Ti5Te8 (C2/m, #12), neutral vacancy on the tellurium sublattice (V_Te) (site 1 of 3), 26-atom simulation cell by r2SCAN => density of states within about 0.4 eV of the Fermi level 0.853 states/eV per atom
Ti2PbN (R-3m, #166) by HISS => density of states within about 0.4 eV of the Fermi level 0.419 states/eV per atom
Ca3Ni4Cu4 (I-42m, #121), iron substitutional on copper (Fe_Cu), 1 in every 12 substituted by OFR2 => density of states within about 0.4 eV of the Fermi level 0.576 states/eV per atom, spin polarisation near the Fermi level -16.77 %, net spin moment of the cell 3.837 μB, largest spin moment on one atom 2.845 μB
VRh3 (Pm-3m), Co substituting for V, 1 in 8 by HSEsol => density of states within about 0.4 eV of the Fermi level 0.468 states/eV per atom, spin polarisation near the Fermi level -3.75 %, net spin moment of the cell 4.198 μB, largest spin moment on one atom 2.485 μB
TiNb3C3 (R3m, #160), neutral vacancy on the titanium sublattice (V_Ti), 28-atom simulation cell by HSE06 => density of states within about 0.4 eV of the Fermi level 0.379 states/eV per atom
ZnMn2Te4 (I4_1/amd, #141), aluminum substitutional on zinc (Al_Zn), 1 in every 4 substituted by r2SCAN => density of states within about 0.4 eV of the Fermi level 0.346 states/eV per atom, spin polarisation near the Fermi level 90.85 %, net spin moment of the cell 32.99 μB, largest spin moment on one atom 4.275 μB
VPd3 (Pm-3m), Bi substituting for Pd, 1 in 24 by HSE06 => density of states within about 0.4 eV of the Fermi level 0.236 states/eV per atom, spin polarisation near the Fermi level 28.51 %, net spin moment of the cell 15.95 μB, largest spin moment on one atom 1.985 μB
La6IrTe2 (P31m, #157), neutral interstitial lanthanum (La_i), 27-atom simulation cell by r2SCAN+D3(BJ) => density of states within about 0.4 eV of the Fermi level 0.900 states/eV per atom